r2SCAN meta-GGA run on Na3Co3MnO8 (R-3m) finished: net magnetic moment μ = 0.2 Bohr magnetons per atom
DFT (PBEsol) run on Mg3Ag13 (P4mm), ε_biax = -3% in the (001) plane, all other strains zero finished: electronic DOS in a window of about ±0.4 eV centered on the Fermi energy = 0.247 states/eV per atom, ⟨σ_∥⟩ (tension positive) = -7.781 GPa